Simulation summary

| compound | symmetry | system | theory | result |
|---|---|---|---|---|
| HgCd2Te3 | Cmc21 | - | DFT-r2SCAN | volumetric mass density 6.33 g/cm3; energy relative to competing phases 8 meV atom⁻¹; E_coh per atom 2.01 eV per atom |
| Hf-Ir compound Hf₃Ir | I4̄2m, No. 121 | spin polarization neglected | r²SCAN+rVV10 | volumetric mass density 15.22 g/cm3; E_coh per atom 7.49 eV per atom; total DOS at the Fermi energy 1.004 per eV per atom |
| yttrium zirconium boride (YZrB₄) | P6/mmm, No. 191 | - | DFT-r2SCAN | volumetric mass density 5.55 g/cm3; energy relative to competing phases -6 meV atom⁻¹; E_coh per atom 6.61 eV per atom; total DOS at the Fermi energy 0.23 per eV per atom |
| Mn-Ni compound MnNi₅ | Cmmm, No. 65 | - | DFT-r2SCAN | volumetric mass density 8.80 g/cm3; energy relative to competing phases 7 meV atom⁻¹; E_coh per atom 4.54 eV per atom; total DOS at the Fermi energy 0.63 per eV per atom |